Calculated properties

RPBE ΔSCF on r²SCAN+rVV10 geometries run on NiAl(110) (clean surface), surface Al atom (bonded to 6 Ni and 4 Al, and to Br of the adsorbate; 0.1 Å above the adsorbate-free surface's top heavy atom; one of 4 alike) beside intact adsorbed TiBr4, adsorbed at an areal density of 1.08/nm² (remark: its lab check passed, but had no case like this) finished: core-level Al 2p3/2 binding-energy shift (relative to the substrate's own line) = 0.33 eV
RPBE ΔSCF on r²SCAN+rVV10 geometries run on RuAl(110) (clean surface), Al atom (in C2H6Al; bonded to 2 C, and to 2 Ru of the surface) of reacted AlHMe2 (split into C2H6Al (on Ru) and H (on Ru)), adsorbed at an areal density of 1.00/nm² (remark: not checked against measurements; other products may be lower) finished: core-level Al 2p3/2 binding-energy shift (relative to Al bonded to H and 2 C in gaseous AlHMe2, after adding the adsorbate-free surface's work function) = -2.49 eV
r²SCAN ΔSCF on r²SCAN+rVV10 geometries run on hydroxylated α-Al2O3(0001) (15.3 bridging OH/nm²), surface Al atom (bonded to 5 O; 1.4 Å below the adsorbate-free surface's top heavy atom) beside intact adsorbed MoF6, adsorbed at an areal density of 0.73/nm² (remark: its lab check passed, but had no case like this; a bond of the surface opens) finished: core-level Al 2p3/2 binding-energy shift (relative to the substrate's own line) = 0.47 eV, initial-state part of the Al 2p3/2 shift (relative to the substrate's own line) = 0.29 eV, final-state (screening) part of the Al 2p3/2 shift (relative to the substrate's own line) = 0.18 eV
r²SCAN ΔSCF on r²SCAN+rVV10 geometries run on α-cristobalite SiO2(101) slab with single (Q3) silanols at a coverage of 4.9 nm⁻², Al atom (bonded to 3 F, and to O of the surface) of intact adsorbed AlF3, adsorbed at an areal density of 0.61/nm² (remark: not checked against measurements) finished: core-level Al 2p3/2 binding-energy shift (relative to Al bonded to 3 F in gaseous AlF3) = -2.37 eV, initial-state part of the Al 2p3/2 shift (relative to Al bonded to 3 F in gaseous AlF3) = -1.18 eV, final-state (screening) part of the Al 2p3/2 shift (relative to Al bonded to 3 F in gaseous AlF3) = -1.19 eV